crystal; system; method; remark; nearest-neighbour Sc–Sc spacing (minimum) [Å]; shortest Sc-Mo contact [Å]; Bader-analysis charge state of the scandium solute (negative = electrons gained) [e]; increase in normal expansion over the pure, solute-free grain boundary [Å]
Sc at the Σ3 (112)[1-10] symmetric tilt grain boundary (coherent twin) in bcc Mo; substituting for Mo, 8.22 solute atoms per nm²; DFT (r2SCAN); "the solute's site lies off the boundary plane; the solute changed the boundary's structure"; 2.73; 2.79; 1.31; 0.20